Compound	Symmetry	Functional	Result
MoTi4Sr5O15	Cmmm	r²SCAN+U	NN Ti–O separation 1.94 angstrom; NN Mo–O separation 1.96 angstrom; NN Sr–O separation 2.71 angstrom
Zn2P2S6	R-3	r²SCAN+rVV10	in-plane (ab) hole effective mass 0.54 m_0
MgHf2Co2	P4/mbm	DFT-r2SCAN	Co-projected spin moment magnitude from a calculation with spin-orbit coupling 0.91 μ_B
V3Ni20B6	Fm-3m	DFT-r2SCAN	boron electric field gradient (Vzz) 0.29 ×10²¹ V/m²; boron electric field gradient (EFG) asymmetry parameter 0.00; absolute value of the nuclear quadrupole coupling constant of boron 0.281 MHz; highest ν_NQR(B) 0.141 MHz